Computed values

With DD-PBE0 on HSE06 geometries, we obtain for the Ga_Al-Nᵢ associate in w-aluminium nitride (charge +2, spin 1/2, about C1 symmetry, nucleus: Al with 5 N at 1.85 to 2.27 Å, 1.94 Å from the atom with the most spin) an aluminum-27 nuclear quadrupole coupling eQV_zz/h of 17.8 MHz and a net unpaired spin inside the atomic Voronoi polyhedron of 0.012 electrons.

Calculations on Ca on Al's site next to Zr on Al's site in α-Al2O3 [R-3c] (charge +1, spin 1/2, about C1 symmetry, nucleus: Al with 6 O at 1.79 to 2.19 Å, 2.19 Å from the atom with the most spin) with r2SCAN on HSE06 geometries yield an aluminum-27 nuclear quadrupole coupling eQV_zz/h of -6.82 MHz and a net unpaired spin inside the atomic Voronoi polyhedron of -0.005 electrons.